First-principles data

crystal, symmetry, method, result
SnN₂F₂, Cm, r²SCAN+rVV10, conduction-band effective mass at 8° from [101̄] 1.1 m₀; electron m* (∥ b) 1.3 m₀; conduction-band effective mass at 9° from [101] 2.6 m₀
YSc₂RhAl₃Si₂, Amm2, r²SCAN, stiffness coefficient c44 72.6 GPa; stiffness coefficient c55 106 GPa; stiffness coefficient c66 105 GPa
Ca₁₆Mg₃Sn₁₃, Amm2, r²SCAN, E_form -0.71 eV/atom
Cs₃Ca₂I₂Cl₅, I4/mmm, r²SCAN+rVV10, effective mass of holes in the a–b plane 1.7 m₀
SrMnPuO₆, P3̄1c, r²SCAN shifted to the HSE06 gap, real part of the refractive index at 589 nm with the electric field perpendicular to c 2.39; nc(589 nm) 2.06
Rb₂Pa₂NpSe₆, C2/m, r²SCAN+rVV10 shifted to the HSE06 gap, n∞ 3.10; high-frequency dielectric constant ε∞ 9.58; refractive index at 589 nm 2.52; birefringence Δn at long wavelengths 1.317; Δn at 589 nm 0.513; direct absorption onset at α = 1 μm⁻¹ 0.38 eV
CoNi₂Zn₃, Cmmm, r²SCAN, average Bader charge of Co -0.03 e; average Bader charge of Ni -0.25 e; average Bader charge of Zn 0.18 e
K₂Tc₃S₆, C2/c, r²SCAN, bulk elastic modulus 38 GPa
CaMgAg, P-62m, r²SCAN, partial DOS of Ca 3d states at EF per eV and Ca atom 0.57; partial DOS of Ag 4d states at EF per eV and Ag atom 0.027
Y₅SbTe₅, C2/m, HSE, calculated SOC-corrected band gap 0.00 eV
BaCuMnS₃, Cmcm, r²SCAN, "normalized volume derivative of the magnetic moment, (V/M)(dM/dV) 0.50; bulk modulus 60.0 GPa"
Sc4Rh2PdGa, R-3m, r²SCAN, "lightness (L*) 66; CIELAB a* (+ red, − green) 6; CIELAB b* 4; C* 8"
AcGaS₃, C2/m, r²SCAN+rVV10, Vzz at the Ga nucleus 5.45 ×10²¹ V/m²; asymmetry parameter of the electric field gradient at Ga 0.77; Ga quadrupolar coupling magnitude 22.6 MHz; maximum gallium nuclear quadrupole resonance (NQR) frequency 12.3 MHz; Vzz at the Ac nucleus 21.9 ×10²¹ V/m²; asymmetry parameter of the electric field gradient at Ac 0.53
HfZr₂In, P4/mmm, r²SCAN, "lightness (L*) 80; CIELAB a* (+ red, − green) 2; CIELAB b* 3; C* 4"
CrZn₂Al, P4/mmm, r²SCAN, intraband plasma frequency 4.85 eV; Fermi velocity vF (rms) 6.88 ×10⁵ m/s; figure of merit ρ0λ 14.9 ×10⁻¹⁶ Ω m²; plasma frequency along the direction where it is lowest 3.37 eV; ħω_p (max) 5.44 eV; best-axis ρλ 12.0 ×10⁻¹⁶ Ω m²
Ba8Zr3Sb4O24, I4/mmm, r²SCAN, Vzz at the Ba nucleus -3.57 ×10²¹ V/m²; asymmetry parameter of the electric field gradient at Ba 0.27; Ba quadrupolar coupling magnitude 20.4 MHz; maximum barium nuclear quadrupole resonance (NQR) frequency 10.3 MHz